DFT results

According to r²SCAN+rVV10, rhombohedral thallium gold chloride (TlAuCl2) (R-3m, No. 166) has an average Tl Bader charge of 0.73 e, an average Au Bader charge of 0.35 e and an average Cl Bader charge of -0.54 e. At the r2SCAN level, triclinic K2Cl3F6 (P-1, No. 2) shows a total magnetic moment per atom of 0.00 μ_B/atom.